Simulation summary

With HSEsol, we obtain for a sheet of MoVS3Se in Cm (1 layer) (remark: doubtful) a work function of 6.14 eV.
With r²SCAN+rVV10, we obtain for the (010) Nb2CoSi2 surface in C2/m (7.3 Å film) a work function of 4.62 eV.
Calculations on the (010) CoCu2Al4 surface in Cm (6.9 Å film) with HISS yield a work function of 4.07 eV.
Calculations on a (010) film of VMo2 (about 11 Å thick ({110} on the underlying cubic axes), with Cr for the outermost V) with LDA yield a work function of 4.80 eV.
With PBEsol+SOC, we obtain for a (001) film of NiAu (about 14 Å thick, with Pd for the outermost Au) a work function of 4.94 eV.
Calculations on the (100) Mg2ZnN2 surface in I4/mmm (7.8 Å film) with r²SCAN (remark: doubtful) yield a work function of 3.81 eV.
Calculations on the (10-11) La2Pd6In surface in P-3m1 (15.5 Å film) with r²SCAN yield a work function of 2.80 eV.
Calculations on an I-on-Se substitution (I_{Se}) in a sheet of VSe2 (12.5% I) with GGA-PBEsol (remark: doubtful) yield a work function of 4.86 eV.
With r²SCAN+D3(BJ), we obtain for the (10-10) Ti6ZnAs2 surface in P-62m (11.9 Å film) a work function of 3.86 eV.
With HSE, we obtain for the (100) TiCo surface in Pnma (10.4 Å film) a work function of 3.41 eV.
Calculations on a (110) film of MnPtCuAl (about 11 Å thick, with Ga for the outermost Al) with HISS yield a work function of 4.59 eV.
Calculations on the (100) Cu2In2Sb surface in C2/m (12.8 Å film) with BEEF-vdW yield a work function of 4.27 eV.
With GGA-PBEsol, we obtain for the (010) surface of Sb3Te2Se2 in C2/m (10.7 Å film) (remark: doubtful) a work function of 4.44 eV.
With HSE, we obtain for the (101) surface of SrCa5Zn4 in P4/mmm (10.8 Å film) a work function of 3.06 eV.
Calculations on a (100) film of AuIn3 (about 10 Å thick, with Sn for the outermost In) with r²SCAN yield a work function of 4.29 eV.
Calculations on the (100) Cu5Ge surface in C2/m (15.3 Å film) with GGA-PBEsol yield a work function of 4.30 eV.